With PW91, we obtain for Hf1 Mo2 N3 [Cm] (remark: doubtful: it includes the strain energy of another functional's geometry) an energy relative to the C2/m ordering with 33% unlike pairs of -31.86 meV atom⁻¹.

Calculations on C7 Nb5 Ta2 [C2/m] (C2/m configuration, 38% heteroatomic pairs) with PET-OMat-S (machine-learned potential) yield an energy relative to the C2/m ordering with 33% unlike pairs of -1.247 meV atom⁻¹.

With DFT (LDA), we obtain for Al3 In2 N8 Sc3 [Cm] (Cm configuration, 50% heteroatomic pairs) (remark: doubtful: it includes the strain energy of another functional's geometry) an energy relative to the C2/m ordering with 33% unlike pairs of -0.101 meV atom⁻¹.

With r2SCAN+D3(BJ), we obtain for ordered Hf0.5Zr0.5S2 [P1] an energy relative to the C2/m ordering with 33% unlike pairs of 0.202 meV atom⁻¹.